Task: estimate the optPBE-vdW result for Sr2Pd (Pnma).
Answer: density of states within about 0.4 eV of the Fermi level 0.541 states/eV per atom

Task: estimate the PBEsol result for Mg$_{9}$In$_{2}$Sn (P4/mmm, No. 123).
Answer: density of states within about 0.4 eV of the Fermi level 0.399 states/eV per atom

Task: estimate the r²SCAN result for a (11$\bar{2}$0)-oriented Sc$_{2}$TeSe surface (P6$_{3}$/mmc, No. 194) (3.9 Å film).
Answer: density of states within about 0.4 eV of the Fermi level 0.752 states/eV per atom

Q: What does PBEsol give for Ag$_{\mathrm{Mg}}$ in MgScPt (P31m, No. 157) (1 in 9)?
A: The density of states within about 0.4 eV of the Fermi level is 0.740 states/eV per atom.

Task: estimate the PBEsol result for Nb$_{\mathrm{Mo}}$ (q = 0) (next to 8 W) in Nb$_{2}$W$_{4}$Mo$_{3}$ (P$\bar{3}$m1, No. 164) (36-atom cell).
Answer: density of states within about 0.4 eV of the Fermi level 0.485 states/eV per atom

Q: What does HSE06 give for Zr$_{3}$IrRhNiAl$_{3}$ (P3, No. 143)?
A: The density of states within about 0.4 eV of the Fermi level is 0.403 states/eV per atom.

Task: estimate the PBEsol result for Ge substituting for Si in WSi (P4/nmm) (1 in 16).
Answer: density of states within about 0.4 eV of the Fermi level 0.277 states/eV per atom

Task: estimate the r2SCAN+D3(BJ)-ATM result for V$_{\mathrm{Ir}}$ (q = 0) (site 2 of 3) in W$_{2}$Ru$_{3}$Ir$_{3}$ (Pm, No. 6) (32-atom cell).
Answer: density of states within about 0.4 eV of the Fermi level 0.597 states/eV per atom

Q: What does HSE06 give for Co$_{\mathrm{Pt}}$ in L12 TiPt$_{3}$ (Pm$\bar{3}$m, No. 221) (1 in 24)?
A: The density of states within about 0.4 eV of the Fermi level is 0.269 states/eV per atom.

Task: estimate the BEEF-vdW result for HfVTa$_{2}$Ge$_{2}$ (I4mm, No. 107).
Answer: density of states within about 0.4 eV of the Fermi level 0.635 states/eV per atom

Task: estimate the rev-vdW-DF2 result for Bi2Te3-type In$_{2}$Te$_{3}$.
Answer: density of states within about 0.4 eV of the Fermi level 0.382 states/eV per atom

Q: What does HSE06 give for Va$_{\mathrm{V}}$ (q = 0) in HfZrV$_{4}$ (F$\bar{4}$3m, No. 216) (24-atom cell)?
A: The density of states within about 0.4 eV of the Fermi level is 1.333 states/eV per atom.

Task: estimate the r²SCAN result for Ca substituting for Ti in ZrTiSe4 (P2/m) (1 in 4).
Answer: density of states within about 0.4 eV of the Fermi level 0.318 states/eV per atom

Q: What does r²SCAN give for B$_{\mathrm{N}}$ in Ti$_{3}$Zn$_{3}$N (Fd$\bar{3}$m, No. 227) (1 in 4)?
A: The density of states within about 0.4 eV of the Fermi level is 0.686 states/eV per atom.

Q: What does r²SCAN give for C15 TaCr$_{2}$?
A: The density of states within about 0.4 eV of the Fermi level is 0.971 states/eV per atom.

Q: What does r2SCAN+SOC give for V$_{15}$Rh (Pm$\bar{3}$m, No. 221)?
A: The density of states within about 0.4 eV of the Fermi level is 1.383 states/eV per atom.